DFT results

Compound & Case & Functional & Remark & Harmonic wavenumber of the guest with the glass held still (highest mode) [cm-1] & Harmonic wavenumber of the guest with the glass held still (2nd highest mode) [cm-1] & Harmonic wavenumber of the guest with the glass held still (3rd highest mode) [cm-1] & Harmonic wavenumber of the guest with the glass held still (4th highest mode) [cm-1] & Harmonic wavenumber of the guest with the glass held still (5th highest mode) [cm-1] & Harmonic wavenumber of the guest with the glass held still (6th highest mode) [cm-1] \\
\hline
densified amorphous SiO2 & one CH4 molecule, at one cell's bottleneck, in a ring of 9 Si and 9 O atoms, centred 2.17 Å from the nearest atom of the undisturbed glass, closest contact H to O 2.05 Å, at the transition state & r2SCAN+rVV10 & the glass is a bond-switching model & 3400 & 3300 & 3260 & 3110 & 1620 & 1530 \\